{"compound": "Zr3Pd2", "space_group": "P4/mbm", "method": "r²SCAN", "D(EF) [per eV per atom]": 0.89}